According to ωB97M-V/SMD//B3LYP-D4, TS1 (Ge(SiH$_{3}$)$_{3}$-OH + HCl, Ge–O cleavage, SiGe cluster model, aq.) (3 further explicit waters, etchant at 1 mol/L, its parts already together, associative path; at this point: Ge-Cl forms) has a Wiberg bond order (WBO) of the germanium–oxygen bond to the leaving group of 0.50, an IAO charge on the central Ge atom of 0.24 e, a leaving O atom charge (IAO) of -0.69 e and a Wiberg index of the developing Ge···Cl bond of 0.11. At the r2SCAN+rVV10 level, RuO4 adsorbed on Si(100)-(2×1), with one NH2 and one H on each dimer, and every NH2 on the same side of the row (coverage 0.85 per nm², intact) (remark: the gap nearly closes, so it's sensitive to the cell and method; at best metastable, as a reacted form is lower in r2SCAN+rVV10; a bond of the surface opens) shows an E$_{def}$,surf of 2.18 eV, an adsorbate strain energy (distortion/interaction analysis) of 3.11 eV, an interaction energy (E$_{int}$) of the distorted fragments, adsorbate and surface of -8.21 eV, an adsorption energy contribution from nonlocal vdW correlation of -0.27 eV, a change in zero-point energy upon adsorption of 0.02 eV and a largest harmonic wavenumber of the adsorbed species of 969 cm-1. At the ωB97X-D3(BJ) level, the gas-phase protolysis TS, WOCl$_{4}$ + CH$_{3}$CH(CH$_{3}$)OH ⟶ WO(CH$_{3}$CH(CH$_{3}$)O)Cl$_{3}$ + HCl (singlet PES) shows a magnitude of the imaginary vibrational frequency of 879 cm-1 and a net Hirshfeld charge on the first reactant moiety of -0.14 e. According to DFT (r2SCAN), an O atom (bonded to 2 In and 2 Ga; 2.46 Å from the defect) at interstitial H (charge -1; as H on metal; nearest metals Ga at 1.9 Å, Ga at 2.0 Å, In at 2.0 Å, Zn at 2.6 Å and In at 3.3 Å) in amorphous phase of In-Ga-Zn-O with 2:3:1 cation stoichiometry (remark: not checked against measurements; a learned potential made the glass; usually not the lowest form at this charge; without the cell's charged background, about 0.2 eV higher per unit of positive charge; with the core hole its sign may differ) has an O 1s BE shift (initial state only) vs. mean O BE of the defect-free film of 0.46 eV and an O 1s BE shift (initial state only, same atom, defective minus pristine) of -0.30 eV. At the rev-vdW-DF2 level, dissociation of adsorbed NH$_{3}$ into NH$_{2}$* and H* on Al-terminated NiAl(100) shows a N-H separation at the saddle point for the dissociating bond of 1.52 Å, a ν‡ (magnitude of the imaginary frequency, fixed slab) of 1284 cm-1, a net charge on the adsorbate at the saddle point (Bader partitioning) of -0.88 e and a ZPVE correction to the forward barrier height of -0.22 eV. According to LAK on r2SCAN geometries, an O atom (bonded to 1 In, 2 Ga and 1 Zn; 3.51 Å from the defect) at interstitial H (charge +1; as a hydroxyl; nearest metals Ga at 2.2 Å, Zn at 2.4 Å, Ga at 2.7 Å, In at 2.8 Å and In at 2.9 Å) in amorphous phase of In-Ga-Zn-O with 1:4:1 cation stoichiometry (remark: such values missed their lab check; a learned potential made the glass; the sign means little, as η is near 1) has an electric quadrupole coupling constant C_Q of the O-17 nucleus of 1.54 MHz. According to PBEsol (partly with r2SCAN force constants) + T-matrix, oxygen on a lattice site in cubic carbon [Fd-3m] (charge state -2) (remark: not checked against measurements; from a small supercell, whose images affect the defect strongly) has a f$_{res}$,min from the phonon scattering phase shifts, sharp or broad resonance of 7.8 THz. According to HSE06 on r2SCAN geometries, the metal atom (of those within 4 Å) whose 1s level changes most at interstitial H (charge +1) in amorphous phase of In-Ga-Zn-O with 5:1:3 cation stoichiometry (remark: such values missed their lab check, which had only other elements; a learned potential made the glass; some sites aren't minima in HSE06; some sites include a lasting rearrangement of the glass) has a mean abs(C_Q) of ¹¹⁵In over 14 sites where the atom is In of 233 MHz, a magnitude of the ¹¹⁵In NQCC C_Q, lowest of 14 In-occupied sites of 81 MHz, a maximum magnitude of the ¹¹⁵In quadrupolar coupling constant C_Q over 14 In sites of 379 MHz, a 1σ width of the distribution of indium-115 quadrupolar coupling (C_Q) magnitudes over 14 In sites of 82 MHz, a mean absolute nuclear quadrupole coupling constant C_Q of indium-115 across the 9 sites with 5 bonded oxygen neighbours of 276 MHz and a mean absolute nuclear quadrupole coupling constant C_Q of indium-115 across the 5 sites with 6 bonded oxygen neighbours of 156 MHz. According to hybrid DFT (HSE06), Si on B's site next to a vacancy of B in BN [F-43m] (charge 0, spin 1, about Cs symmetry, nucleus: B with 4 N at 1.53 to 1.58 Å, 1.53 Å from the atom with the most spin, mean of 2 alike) has a ¹¹B quadrupolar coupling constant C$_{Q}$ of 0.32 MHz, an EFG asymmetry parameter η of 0.80, a spin density integrated over the atom's Voronoi cell of -0.006 electrons, a s contribution to the site's PAW-sphere spin magnetisation of -0.004 electrons and a site-projected net spin of p character (PAW sphere) of -0.012 electrons. According to r2SCAN + Kubo-Greenwood on PBEsol geometries, aluminum atoms randomly occupying cobalt lattice sites in cubic cobalt monoaluminide [Pm-3m] (11.8 per 100 lattice sites, i.e. 24% of the Co sublattice, ferromagnetic initialization, static lattice, directionally averaged) (remark: functionals differ widely on it; this functional tends to overestimate metals' moments) has a spin-resolved residual resistivity for spin aligned with the starting magnetization of 71 μΩ-cm and a spin-down residual resistivity (spin antiparallel to the initial moments) of 340 μΩ-cm. At the rev-vdW-DF2//r2SCAN+rVV10 level, the reaction O-H* + O-Ta(NMe2)4* → (O)2Ta(NMe2)3* + HNMe2 (later ligand exchange; following O-H* + Ta(NMe2)5 → O-Ta(NMe2)4* + HNMe2; the grafted Ta is bonded to two O of the surface) on hydroxylated m-ZrO$_{2}$(001) (7.5 bridging OH nm⁻²) (cell area 1.07 nm²) (remark: r2SCAN+rVV10 missed its lab check on barriers) shows an activation energy of 0.02 eV and a reverse activation energy relative to the adsorbed products of 0.57 eV. At the DFT (PBEsol) level, an isolated Ru adatom on strained Ag(111) (in-plane ε$_{xx}$ = ε$_{yy}$ = −3%) (remark: not checked against measurements) shows a hopping barrier along the easiest diffusion direction of 0.027 eV. At the harmonic transition-state theory on rev-vdW-DF2 level, the breakup of the adsorbed ruthenium complex Ru(cyclo[CH$_{2}$CHCHCHCHCH])(C$_{6}$H$_{6}$) into surface-bound Ru(C$_{6}$H$_{6}$) and cyclo[CH$_{2}$CHCHCHCHCH] fragments on RuAl(110) terminated by aluminum and ruthenium (remark: this method missed its lab check on barriers; an adsorbate's ring lies on the surface, and has nearly left its metal) shows a lg(k$_{fwd}$/s⁻¹) at 200 °C of 7.7, a lg(k$_{fwd}$/s⁻¹) at 300 °C of 8.7 and a lg(k$_{fwd}$/s⁻¹) at 400 °C of 9.4. According to r2SCAN on r2SCAN+rVV10 geometries, a C atom (in C4H12NO3Si; bonded to 3 H and C; one of 3 alike) of the adsorbed product of the step O-SiH2(NHtBu)* + O3 → O-SiH(NHtBu)(OOOH)* (earlier: SiH2(NHtBu)2 binds at O-H and loses NHtBu as tBuNH2) on (101)-oriented α-cristobalite SiO$_{2}$ with a single-silanol surface concentration of 4.9 × 10¹⁴ cm⁻² (coverage 0.61 × 10¹⁴ cm⁻²) (remark: the product may have lower forms) has a ground-state partial charge on C from Bader analysis of 0.01 e, a q$_{Bader}$(C) with the core hole (hole charge included) of -1.11 e, a gain in QTAIM electron population of the adsorbate due to the core hole (exaggerates the charge transfer) of 0.08 and a CLS_max − CLS_min for C 1s over like atoms (initial state) of 0.05 eV. At the ωB97M-V/SMD//B3LYP-D4 with no outer waters level, the aqueous species Hg(C$_{3}$H$_{4}$N$_{2}$)$_{2}$(H$_{2}$O)$_{2}$²⁺ (roughly seesaw, singlet, ligand bound by 2 ring N, protonated at ring N ×2; ligand, in any protonation state: imidazole) shows a Hg-N(ring) bond order (Wiberg) of 0.40. At the harmonic transition-state theory on rev-vdW-DF2 level, the reaction NbI5* → NbI4* + I* on Si-terminated NbSi2(10-12) precovered with 6.5 CH3 per nm² (1.53 nm² cell) (remark: this method missed its lab check on clean surfaces' barriers; the surface itself rearranges; includes a transfer of charge that depends on the cell, and is probably overstated; the barrier may be far too high, as the path may not begin at the reactant's lowest pose; the layer rearranges into a higher form than its reference, and a lower one may exist; may include a further rebuilding of the surface; may be too fast, as any rise to the separated fragments isn't counted) shows a lg(k$_{fwd}$/s⁻¹) at 200 °C of -9.9, a lg(k$_{fwd}$/s⁻¹) at 300 °C of -6.2 and a lg(k$_{fwd}$/s⁻¹) at 400 °C of -3.6. According to r2SCAN+rVV10, a P adatom on Rh(110) (remark: not checked against measurements; the slab's magnetism may be an artefact) has an adatom adsorption energy E$_{ads}$ (gas-phase atom as zero, negative if bound) of -6.139 eV. According to r2SCAN+rVV10//rev-vdW-DF2, MoBr adsorbed on Si-terminated Mo3Si(110) precovered with 17.7 Si per nm² (1.35 nm² cell) (remark: the same calculation in rev-vdW-DF2 missed its lab check on clean surfaces; the surface itself rearranges; an adsorbed state may be short-lived; the search may have missed a lower arrangement of the layer) has a ΔE$_{f}$ (vs. Mo(s), HBr(g), H$_{2}$(g)) of -1.41 eV and a ΔΔE_ads vs. clean surface (positive = weaker binding) of -0.46 eV. According to TASK, an O vacancy near the interface of amorphous Al$_{2}$O$_{3}$ on the (001) surface of bixbyite In$_{2}$O$_{3}$ (0.1 Å into the bixbyite In2O3 from interface 2, at a site bonded to 1 Al + 2 In) (remark: one site in one model; shallow levels aren't counted) has a ground-state defect charge q for ε$_{F}$ at the valence-band maximum of In$_{2}$O$_{3}$ (bixbyite) of 2 e and a charge state of lowest formation energy with E$_{F}$ at the CBM of In$_{2}$O$_{3}$ in the bixbyite structure of 0.00 e. At the hybrid DFT (HSE06) level, a zirconium dopant on a cadmium site in cubic Mg$_{3}$CdTe$_{4}$ [P-43m] (alloy with ordered site occupancies) shows a zero-phonon line energy E$_{ZPL}$ for capture of an electron by the defect with charge +2 of 1.76 eV, a Franck-Condon shift d$_{FC}$ for capture of an electron by a center of charge +2 of 0.30 eV, a mean energy of the phonons coupled to electron capture by a center of charge +2 of 25 meV, a lower bound to the Huang-Rhys S factor for electron capture at a centre in charge state +2 of 12.1, a classical electron capture barrier ΔE$_{b}$ (initial charge +2) of 1.75 eV and an emission peak energy for radiative electron capture in charge state +2 of 1.46 eV. According to hybrid DFT (HSE06), a Si vacancy near the interface of Si2N2O on Si(001) (2.1 Å into the Si from interface 2, at a site bonded to 4 Si) (remark: one site in one model; one charge is only metastable; this method missed its lab check) has an E − E$_{v}$ of Si for the vertical 0 → -1 transition of 1.34 eV, a reorganization energy in the final charge state, q = 0 → -1 of 0.20 eV, an E − E$_{v}$ of Si for the vertical -1 → 0 transition of 0.86 eV, a reorganization energy in the final charge state, q = -1 → 0 of 0.28 eV and a configuration coordinate displacement ΔQ for the 0/-1 transition of 2.9 amu^½ Å. According to HSE06 on r2SCAN geometries, an O atom (bonded to 3 Ga; 3.52 Å from the defect) at an O vacancy (charge +2; the missing O was bonded to 2 Ga; nearest metals Ga at 2.7 Å, Ga at 2.7 Å, Ga at 2.9 Å, Ga at 2.9 Å and Ga at 3.4 Å) in a-InGaO (In:Ga = 1:5) (remark: such values missed their lab check; a learned potential made the glass; includes a lasting rearrangement of the glass) has an electric quadrupole coupling constant C_Q of the O-17 nucleus of 5.16 MHz. According to r2SCAN-D4//ωB97X-D3(BJ), the gas-phase ligand exchange SiHCl3 + SnCl4 → SiCl4 + SnHCl3 (remark: not checked against measurements) has a ΔH of reaction at 298 K of -18.3 kJ/mol. According to hybrid DFT (HSE06), a Si atom (bonded to 3 N at 1.75 to 1.85 Å and 2 Si at 2.28 to 2.48 Å; 1.3 Å from the defect's centre; 4.7 Å into the amorphous Si3N4 from the interface at the N face (000-1) of Al0.25Ga0.75N) at an N vacancy (charge -1; 5.3 Å into the amorphous Si3N4 from the interface at the N face (000-1) of Al0.25Ga0.75N) in a stack of Al$_{0.25}$Ga$_{0.75}$N with Si$_{3}$N$_{4}$ films on its polar faces (remark: one small model of the interface) has a ground-state Si partial charge from intrinsic atomic orbitals of 0.90 e.